First-principles data

Q: What does r2SCAN on HSE06 geometries give for a boron substitutional on magnesium in rock-salt magnesium monoxide (charge 0, spin 1/2, about C3v symmetry, nucleus: Mg with 6 O at 1.96 to 2.13 Å, 4.7 Å from the atom with the most spin, mean of 3 alike) (remark: the isotropic part lacks core polarization)?
A: The ²⁵Mg isotropic hyperfine coupling constant is -3.27 MHz and the dipolar hyperfine constant b(²⁵Mg) with A∥ = a + 2b is -0.17 MHz.